PBEsol gives the (110) surface of La2AuP2O [C2/m] (11.9 Å film) an electron affinity of 2.55 eV.
r2SCAN+rVV10 predicts that Ra₂PbTeO₆ [Fm-3m, cubic] has a calculated Eg^dir of 3.358 eV.
r²SCAN gives Ta₂Pt [I4/mcm, tetragonal] a formation enthalpy of -0.47 eV per atom.
HSE06 gives a thin film exposing the (110) face of IrIn₂ (around 9 angstroms thick, outermost indium swapped out for magnesium) (remark: doubtful) a near-Fermi-level density of states (DOS, window half-width ≈ 0.2 eV) of 0.379 states/eV per atom.
PET-MAD-S 1.6 (machine-learned potential) gives Ga3NPSb [P3m1] (remark: without LO-TO splitting) an ω_max(Γ) of 572 1/cm.
r²SCAN gives Cr₃N [P6₃22, hexagonal] a cell length a of 4.633 angstrom, a c-axis lattice parameter of 4.305 angstrom, a density ρ of 7.055 g/cm^3, an average nearest-neighbour interatomic distance of 1.904 angstrom and a shortest interatomic distance d_min of 1.904 angstrom.
HSEsol+SOC gives an atomically thin sheet of SnGeO₃ [P2₁/c, monoclinic] (1-layer) a valence band maximum below the vacuum level of 6.54 eV.
vdW-DF-C09 gives a (10-11) slab of Hf₂CN₄ [P-3m1, trigonal] (14.2 Å thick film) an electron affinity of 2.94 eV.
r2SCAN+SOC predicts that a (100) slab of Nb₂WSi₂ [P4/mbm, tetragonal] (9.8 Å thick film) has a near-Fermi-level density of states (DOS, window half-width ≈ 0.2 eV) of 0.507 states/eV per atom.
r²SCAN gives a neutral C interstitial in TiCrIr6 [P-6m2] (24-atom cell) (remark: doubtful: a missing or small moment may come from starting with too little spin, or none) a near-Fermi-level density of states (DOS, window half-width ≈ 0.4 eV) of 0.581 states/eV per atom.
HSE06 gives the (100) surface of SrZnOTe [Cmc21] (6.4 Å film) a valence band maximum below the vacuum level of 5.35 eV.
MACE-MPA-0 (machine-learned potential) gives TlSbO₄ [Cmmm, orthorhombic] a V/N of 13.8 Å³ per atom.
LDA predicts that a neutral iridium-site vacancy (V_Ir) (site 3 of 3) in ordered YIr₂Ge₁.₅Si₀.₅ [P-4m2, tetragonal] (periodic cell with 30 atoms) has a near-Fermi-level density of states (DOS, window half-width ≈ 0.4 eV) of 0.435 states/eV per atom.
MACE-MPA-0 (machine-learned potential) gives KBa₂BiO₅ [Immm, orthorhombic] a V/N of 19.9 Å³ per atom.
r2SCAN0 gives Sr5Ta3SbO15 [P3m1] a calculated VBM–CBM gap of 5.20 eV.
r²SCAN gives a (11-20) slab of Sr₂FeAuO₆ [R-3, rhombohedral] (11.2 Å thick film) (remark: not the ground state) a specific surface energy of 0.79 J m⁻².